Compound	Space group	Method	Result
lithium phosphide (LiP7)	I41/acd, #142	r²SCAN	bulk modulus divided by modulus of rigidity 1.56; longitudinal wave velocity 4.33 km s⁻¹; shear wave velocity 2.55 km s⁻¹; average sound velocity 2.82 km s⁻¹; T_D 303 K; minimum lattice contribution to the thermal conductivity 0.68 W/mK
LaRuIn	Pnma	r²SCAN	V/N 23 Å³/atom
Y2Pd3Ga4 intermetallic	Cmce, #64	r²SCAN	V_zz at the Y nucleus -5.48 ×10²¹ V/m²; EFG asymmetry parameter η at the Y site 0.69
Sr2Sc2Si2O	I4/mmm, #139	r²SCAN	mean net atomic charge of Sr from Bader analysis 1.34 e; mean net atomic charge of Sc from Bader analysis 1.62 e; mean net atomic charge of Si from Bader analysis -2.21 e; mean net atomic charge of O from Bader analysis -1.50 e
Sr2PdAu3Bi4 intermetallic	P-4m2, #115	r2SCAN+rVV10	DOS at the Fermi level 0.30 per eV per atom
CaMoO3(SeO3)	P-1, #2	r²SCAN	m_h at 2° to [001] 3.9 mₑ; hole mass along an axis tilted 6° from [1−10] 10 mₑ; hole mass along an axis tilted 15° from [110] 24 mₑ
HoMnCu4P3	Pnma	r²SCAN	mean net atomic charge of Ho from Bader analysis 1.70 e; mean net atomic charge of Mn from Bader analysis 1.00 e; mean net atomic charge of Cu from Bader analysis 0.18 e; mean net atomic charge of P from Bader analysis -1.14 e
(C4H10N2)(C6H6O2)	P-1, #2	r2SCAN+rVV10	E_hull 145 meV/atom; cohesive energy E_c 4.56 eV/atom; ρ_calc 1.38 g/cm3
Cs2TcOBr5	I4mm, #107	r2SCAN+rVV10	energy separation between the two highest valence bands 0.50 eV
YZnB5O10	P21/c, #14	r²SCAN	mean atoms-in-molecules (AIM) basin volume for Y 12.2 Å³; mean atoms-in-molecules (AIM) basin volume for Zn 9.3 Å³; mean atoms-in-molecules (AIM) basin volume for B 1.3 Å³; mean atoms-in-molecules (AIM) basin volume for O 12.4 Å³
yttrium iridium germanide (Y5Ir2Ge)	I4/mcm, #140	r²SCAN	Ge 4p electron count per atom (filled states) 3.3; barycentre of the filled part of the Ge 4p band referenced to the Fermi energy -2.07 eV
C16H16O6	P-1, #2	r2SCAN+rVV10	C 2p electron count per atom (filled states) 2.7; band center ε_2p − E_VBM of occupied C states -5.68 eV; H 1s electron count per atom (filled states) 0.7; band center ε_1s − E_VBM of occupied H states -6.03 eV; O 2p electron count per atom (filled states) 4.3; band center ε_2p − E_VBM of occupied O states -4.90 eV
barium ruthenium oxide (Ba3Ru2O7)	I4/mmm, #139	r²SCAN	ε_2 at 3 eV excluding the intraband (Drude) term 3.8; ε_2 at 5 eV excluding the intraband (Drude) term 3.9
LiCu2Sn	P63/mmc	r²SCAN	V/N 15 Å³/atom
K3MgMn2Cl9	P-3m1	r2SCAN+U+rVV10	ΔH_f -2.0 eV/atom
calcium manganese copper arsenide (CaMnCuAs2)	I-4m2, #119	r²SCAN	ħω_p (intraband, unscreened) 3.52 eV; lowest plasmon energy 15.48 eV; total solar absorptance of an opaque surface 59 %; VLT (10 nm film) 46 %; spectral width of the indefinite-permittivity range 0.00 eV; average interband contribution to Im(ε) in the 800–2500 nm range 14